Computed values

crystal & space group & system & functional & remark & result & expt. \\
\hline
(010)-oriented Pt$_7$Cu$_4$ surface & P$\bar{1}$ & film thickness 13.8 Å & rMS-RPBEl & - & N(E) within ~0.2 eV of E$_F$ 1.007 states/eV per atom & - \\
(010)-oriented BeZnTe$_2$ surface & Pna2$_1$ & film thickness 12.4 Å & rSCAN & - & EA 3.2 eV & - \\
GaAlIn3BP6 & Cm & - & DFT-PBEsol & - & direction-averaged hole mass m$_h$ (harmonic mean) 0.251 m_0 & - \\
tantalum carbosulfide & - & point defect v$_\text{C}$ (q = 0) in a sheet, simulation box of 35 atoms & HISS & - & work function 5.7 eV & - \\
(100)-oriented InGa$_4$As$_5$ surface & I$\bar{4}$m2 & film thickness 8.1 Å & DFT-PBEsol & - & surface energy per unit area 0.6 J m-2 & - \\
MgZn$_5$S$_5$Se & P3m1 & point defect P$_\text{Se}$, substitution level 1/4 & DFT-PBEsol & - & energy of substitution 1.7 eV & - \\
SrPbZnReO6 & I-4 & - & MS-PBEl & - & magnetic moment 0.1 Bohr magnetons per atom & - \\
germanium(II) iodide & P6$_3$mc & isolated sheet, 1-layer & rev-vdW-DF2 & - & direction-averaged hole mass m$_h$ (harmonic mean) 0.909 m_0 & - \\
KInAs & P$\bar{1}$ & - & r2SCAN+D3(BJ) & - & calculated band gap E$_g$ 0.7 eV & - \\
CrRuIrGa & F$\bar{4}$3m & - & DFT-PBEsol & not the ground state; without LO-TO splitting & highest Γ-point phonon frequency 237 cm^-1 & - \\
K$_2$Hf$_2$Br$_5$Cl & Amm2 & - & MS-B86bl & doubtful: it includes the strain energy of another functional's geometry & ΔH$_{mix}$ relative to KHfCl$_3$ (P63/mmc) and KHfBr$_3$ (P63/mmc) -1.464 meV atom⁻¹ & - \\
Li2HCl & R-3m & (11-20) surface, 11.6 Å film & HSE06@PBE & - & calculated smallest direct gap 4.764 eV & - \\
Sc$_5$SiS$_5$ & C2/m & - & DFT-HSE06 & - & calculated band gap E$_g$ 0.0 eV & - \\
(010)-oriented PuCoC$_2$ surface & Amm2 & film thickness 4.5 Å & rVV10 & - & work function 4.0 eV & - \\
zinc-blende aluminium nitride & - & point defect Mo$_\text{Al}$, substitution level 1/16 & DD-RSH-CAM & doubtful: the moment doesn't fit the electron count, so bands are partly filled on this k-mesh & calculated max. energy gap near E$_F$ 2.734 eV; calculated gap between the highest occupied and lowest unoccupied levels 0.000 eV; net spin magnetic moment per cell 2.25 μB; largest single-site spin moment (m$_{max}$) 1.912 μB & undoped AlN (zinc blende, F-43m): band gap = 5.34 eV (indirect) \\
La$_3$TiAlS$_7$ & P6$_3$ & point defect Sn$_\text{Al}$, substitution level 1/4 & WC & doubtful: it includes the strain energy of another functional's geometry & energy of substitution 2.8 eV & - \\
(010)-oriented InGaS$_2$Se surface & Cm & film thickness 7.6 Å & PET-OMat-S+D3(BJ) (machine-learned potential) & - & surface energy per unit area 0.4 J m-2 & - \\
MnSeF & P3m1 & isolated sheet, 1-layer & rVV10 & doubtful & work function 5.2 eV & - \\
(11$\bar{2}$0)-oriented PbSnPo$_2$ surface & R$\bar{3}$m & film thickness 9.2 Å & DFT-r2SCAN & - & EA 3.9 eV & - \\
In2PSb & Pm & - & DFT-r2SCAN & - & calculated gap between the highest occupied and lowest unoccupied levels 0.028 eV & - \\
MnAuAg & I4mm & (110) surface, 11.8 Å film & r2SCAN+rVV10 & doubtful & N(E) within ~0.2 eV of E$_F$ 0.384 states/eV per atom & - \\
PuAl3 & Pm-3m & - & DFT-PBEsol & not the ground state & a 4.224 Å & a = 4.262 Å (Cu3Au type) \\
ScAl$_5$N$_6$ & P3m1 & point defect v$_\text{Al}$ (q = 0) (site 3 of 5), 48-atom simulation cell, with respect to the elemental phases & DFT-HSE06 & - & E$_{form}$ 9.3 eV & - \\
(110)-oriented Mn$_2$Au$_3$Al surface & P4mm & film thickness 7.1 Å & DFT-r2SCAN & doubtful: the cells may differ in a second way, such as a distortion that only some of them made, so their differences needn't come from the stated change & film thickness measured between the outermost atomic centers 5.090 Å; shortest interatomic contact 2.632 Å & - \\
Au$_8$AgZn$_5$ & I$\bar{4}$ & point defect In$_\text{Zn}$ (site 1 of 2), substitution level 1/10 & DFT (LDA) & doubtful: it includes the strain energy of another functional's geometry & energy of substitution 0.3 eV & - \\
Zr$_8$In$_2$C$_3$N$_3$ & P$\bar{3}$m1 & point defect Pb$_\text{Zr}$ (next to 6 C), substitution level 1/24 & DFT-r2SCAN & - & energy of substitution 7.9 eV & - \\
NaRhF6 & Fm-3m & - & DFT (LDA) & - & N(E) within ~0.2 eV of E$_F$ 0.914 states/eV per atom; degree of spin polarisation around E$_F$ -99.89 %; largest single-site spin moment (m$_{max}$) 1.115 μB & - \\
ZrCo3Si2 & P6/mmm & Sn substituting for Si, 1 in 12 & DFT-PBEsol & - & N(E) within ~0.4 eV of E$_F$ 0.700 states/eV per atom & - \\
Ti3Ir2NiAl3 & P-62m & neutral Al-on-Ti antisite, 27-atom cell & OFR2 & doubtful: the average over energy may be far from the value at the Fermi level itself, and can even change the other way & N(E) within ~0.4 eV of E$_F$ 0.450 states/eV per atom & - \\
Cs$_2$Mn$_3$Se$_4$ & Ibam & point defect Bi$_\text{Mn}$ (site 1 of 2), substitution level 1/12 & DFT-PBEsol & not the ground state; doubtful: it relaxed to a cell whose proportions differ from the given one's by over 8% & net spin magnetic moment per cell 54 μB; largest single-site spin moment (m$_{max}$) 4.335 μB & - \\
RuAl$_2$ & I4/mmm & point defect Rh$_\text{Al}$, substitution level 1/18 & DFT-r2SCAN & - & energy of substitution 0.7 eV & - \\
W$_3$Mo$_2$Ni & Amm2 & - & HISS & - & calculated band gap E$_g$ 0.0 eV & - \\